DFT results

| crystal | space group | case | method | remark | result |
|---|---|---|---|---|---|
| rhombohedral GeSi6C7 | No. 160 | - | optB88-vdW | - | density of states within about 0.4 eV of the Fermi energy 0.195 states/eV per atom |
| monoclinic Mo4Se3S5 | No. 8 | -3.6% biaxial strain parallel to (100), zero out-of-plane strain | GFN1-xTB (tight binding) | doubtful: it relaxed to a cell whose proportions differ from the given one's by over 8% | hole conductivity effective mass (directional harmonic mean) 1.351 mₑ; strain energy 28.49 meV atom⁻¹; mean in-plane normal stress in the tension-positive convention -7.244 GPa |
| cubic perovskite barium titanate | - | - | SevenNet-l3i5 (machine-learned potential) | - | total-energy difference E − E_P4mm 9.40 meV atom⁻¹ |
| rhombohedral InGaPAs | No. 160 | +1.2% equibiaxial strain in (0001) | LDA | - | lowest ω_opt(Γ) (< 0 if imaginary) 54.58 cm-1 |
| orthorhombic VNbSe4 | No. 65 | - | PBEsol | - | volume 21.2 Å³/atom |
| TlAlSe2 | I4/mcm | +1.5% biaxial strain in the (100) plane | PBEsol | - | volume 25.7 Å³/atom |
| hexagonal niobium disulfide | No. 194 | - | LDA | - | volume 17.5 Å³/atom |
| CaSnSe2Te | - | 2D sheet, lattice parameters set to PbSnSe2Te values | rev-vdW-DF2 | - | average nearest-neighbor distance 2.829 Å; vertical height h between the lowest and highest atoms 7.216 Å; mean Ca-site bond distance (CN = 3) 2.761 Å |